r2SCAN gives Be2(BO3)F [R-3c] a shear modulus of 57 GPa and a Young's modulus of elasticity of 149 GPa.